Calculated properties

[PET-OMat-S+D3(BJ) (machine-learned potential)] triclinic In3As2Sb (P1, #1), +1.5% biaxial strain in the (010) plane: volume = 31 Å³ per atom
[PET-OMat-S (machine-learned potential)] orthorhombic Ni3Ag3Sn2 (Amm2, #38): volume = 16 Å³ per atom
[PBEsol] cubic ordered CdTe0.25S0.75 (P-43m, #215), +0.8% uniaxial strain along [111]: electron effective mass = 0.08 electron masses
[PBEsol] trigonal NiZn5O6 (P3m1, #156), -1% biaxial strain in the (0001) plane: volume = 12 Å³ per atom
[PBEsol] trigonal Sc3YIn2Ga3N9 (P31m, #157), -1% uniaxial strain along [1-100]: mean transverse strain = 0.307 %
[LDA] wurtzite InP (P63mc): formation energy = -0.2 eV per atom; vs measured: InP (F-43m): formation enthalpy -88.7 kJ/mol (298 K)
[vdW-DF] Nb2CN (Imma): density of states within about 0.4 eV of the Fermi level = 0.372 states/eV per atom
[MACE-MPA-0 (machine-learned potential)] orthorhombic HfCrC (Pnma, #62): lowest optical phonon at the zone centre (negative if imaginary) = 49.00 cm⁻¹
[PET-MAD-S 1.6 (machine-learned potential)] MgHgTe2 (P4/mmm): volume = 28 Å³ per atom
[PBE+U] monoclinic LiMnOF2 (C2/c, #15): volume = 11 Å³ per atom
[AM05] cubic NaH (Fm-3m, #225), +0.5% biaxial strain in the (001) plane: mean electronic relative permittivity = 3.214, long-wavelength refractive index (mean over directions) = 1.793, birefringence (extraordinary less ordinary index) = -0.004; vs measured: unstrained NaH (B1, Fm-3m): refractive index 1.47 (at 589 nm)
[HSE06@PBE] KNaTe (Pnma), on the lattice of KNaSe: calculated band gap = 3.6 eV
[r²SCAN] cubic SnC7 (P-43m, #215) (remark: without LO-TO splitting): highest zone-center phonon = 1195 cm⁻¹
[GW (G0W0 from PBE)] half-Heusler TaFeSb (F-43m): calculated smallest direct gap = 1.054 eV
[PET-OMAD-S (machine-learned potential)] monoclinic Si4Ge3C (Pm, #6): formation energy = 0.2 eV per atom
[RPBE] hexagonal Pd6Ge2Si (P-6, #174): density of states within about 0.2 eV of the Fermi level = 0.214 states/eV per atom
[r²SCAN+rVV10] tetragonal TiNbN2 (P4/mmm, #123), -0.8% biaxial strain in the (001) plane: density of states within about 0.2 eV of the Fermi level = 0.439 states/eV per atom, mean Fermi velocity = 8.127 10⁵ m/s
[r²SCAN] rhombohedral Ti4NbN5 (R-3m, #166): volume = 10 Å³ per atom
[LDA] trigonal ordered MoSSe0.5Te0.5 (P3m1, #156), -2% biaxial strain in the (0001) plane: calculated band gap = 0.3 eV
[TPSS] Zn4VN4 (P-43m): density of states within about 0.2 eV of the Fermi level = 0.319 states/eV per atom, spin polarisation near the Fermi level = 78.63 %, largest spin moment on one atom = 0.898 μB
[PET-OMAD-S (machine-learned potential)] cubic ordered Si0.125Ge0.875 (P-43m, #215), +1.6% biaxial strain in the (111) plane: volume = 23 Å³ per atom
[PBE+D3(BJ)] hexagonal SbNbTe4 (P-6m2, #187), at 1 GPa: change in volume = -3.301 %
[LDA] monoclinic ordered LaGa0.5Al0.5O3 (C2/m, #12), +1% biaxial strain in the (001) plane, other dimensions held (remark: doubtful): hole mass (harmonic mean over directions) = 1.512 m_e
[PBE] monoclinic ScCu2InO4 (P2/m, #10), -1% biaxial strain in the (001) plane: energy relative to the unstrained cell = 1.812 meV/atom, mean in-plane stress, positive in tension = -1.891 GPa